Zr6PtGe2 [P31m] / r²SCAN / lattice constant a 7.628 Å / lattice constant c 3.644 Å
zinc-blende MgTe / HSE06 / lattice constant a 6.464 Å [observed: a = 6.42 Å (zincblende)]